Simulation summary

When tetragonal ZnCu$_{4}$La$_{2}$Si$_{3}$ (P$\bar{4}$m2) is calculated with DFT (r2SCAN), the electrons per atom (filled shells, Zn 3d) is 10, the band centre from the Fermi level (filled shells, Zn 3d) is -7.41 eV, the electrons per atom (filled shells, Si 3p) is 3.3 and the band centre from the Fermi level (filled shells, Si 3p) is -2.88 eV.
When EuSc2Se4 (Pnma) is calculated with DFT (r2SCAN), the energy above hull is 0.0 meV/atom, the cohesive energy is 5.00 eV/atom and the density is 5.44 g/cm³.
We ran hybrid DFT (HSE06) on Mg2Ga2Se4S (P-3m1) and found that its calculated least direct gap is 1.63 eV, its calculated band gap with spin-orbit coupling is 1.49 eV and its calculated least direct gap with spin-orbit coupling is 1.49 eV.
When monoclinic RuPd$_{2}$F$_{8}$ (C2/m) is calculated with hybrid DFT (HSE06), the calculated band gap is 2.48 eV.
When orthorhombic ScAg$_{2}$F$_{5}$ (Pnma) is calculated with DFT (r2SCAN), the mean Bader charge (Ag) is 0.80 e, the mean Bader charge (Sc) is 2.24 e and the mean Bader charge (F) is -0.77 e.
When Na3In3GeI8 (R-3m) is calculated with r2SCAN+rVV10, the energy of formation is -0.81 eV per atom.
When tetragonal CaAlCmO$_{4}$ (I4mm) is calculated with DFT (r2SCAN), the electrons per atom (filled shells, Al 3p) is 0.7, the band centre from the valence band top (filled shells, Al 3p) is -4.39 eV, the electrons per atom (filled shells, Cm 6d) is 1.2, the band centre from the valence band top (filled shells, Cm 6d) is -2.97 eV, the electrons per atom (filled shells, Cm 5f) is 7.1 and the band centre from the valence band top (filled shells, Cm 5f) is -0.95 eV.
In the lab, Al(OH)3 (gibbsite, P21/c) shows a refractive index of 1.566 (at 589 nm, single listed index). We ran r2SCAN+rVV10 shifted to the HSE06 gap on bayerite aluminum hydroxide and found that its refractive index at 589 nm (along b) is 1.58, its refractive index at 589 nm (at 36° from c) is 1.59 and its refractive index at 589 nm (at 19° from a) is 1.60.
When monoclinic C$_{12}$H$_{10}$Br$_{2}$CdN$_{4}$S$_{2}$ (C2/c) is calculated with r2SCAN+rVV10, the bulk over shear modulus is 2.71, the longitudinal sound speed is 3.65 km/s, the transverse sound speed is 1.82 km/s, the mean sound speed is 2.04 km/s, the Debye temperature is 263 K and the minimum lattice thermal conductivity is 0.76 W/(m K).
When Cu5Au (Cmmm) is calculated with DFT (r2SCAN), the absorption of a small sphere in water (400 to 700 nm) is 28 μm²/μm³ and the absorption of a small sphere in water (700 to 1350 nm) is 1.5 μm²/μm³.
We ran r2SCAN+rVV10 on rhombohedral S$_{24}$AsI$_{3}$ (R3m) and found that its shear modulus is 6.9 GPa, its Young's modulus is 17.3 GPa, its Poisson ratio is 0.25, its density is 2.68 g/cm³, its hydrostatic bulk modulus is 11.0 GPa and its universal anisotropy index is 0.39.
When monoclinic OsNi$_{2}$Na$_{3}$O$_{6}$ (C2/m) is calculated with r2SCAN+U, the net moment is 0.00 μB per atom.
We ran DFT (r2SCAN) on orthorhombic PdFeLa$_{2}$Si$_{4}$ (Amm2) and found that its mean Bader basin volume (La) is 21.4 Å³, its mean Bader basin volume (Fe) is 14.1 Å³, its mean Bader basin volume (Pd) is 19.4 Å³ and its mean Bader basin volume (Si) is 19.2 Å³.
When B2 neptunium arsenide is calculated with DFT (r2SCAN), the unscreened plasma energy of free electrons is 4.06 eV, the lowest plasmon is 15.77 eV, the sunlight absorbed by an opaque piece is 50 %, the daylight through a 10 nm film is 28 % and the mean interband ε2 from 800 to 2500 nm is 23.
We ran DFT (r2SCAN) on orthorhombic Ga$_{2}$Au$_{3}$Cu (Pmmn) and found that its states at the Fermi level per eV per atom of its element (Cu 3d) is 0.16, its states at the Fermi level per eV per atom of its element (Au 5d) is 0.080, its states at the Fermi level per eV per atom of its element (Ga 4s) is 0.12 and its states at the Fermi level per eV per atom of its element (Ga 4p) is 0.36.
We ran DFT (r2SCAN) on CaGeO3 (R-3) and found that its electrons per atom (filled shells, Ge 4s) is 0.6, its band centre from the valence band top (filled shells, Ge 4s) is -6.76 eV, its electrons per atom (filled shells, Ge 4p) is 1.0, its band centre from the valence band top (filled shells, Ge 4p) is -3.75 eV, its electrons per atom (filled shells, O 2p) is 5.1 and its band centre from the valence band top (filled shells, O 2p) is -1.82 eV.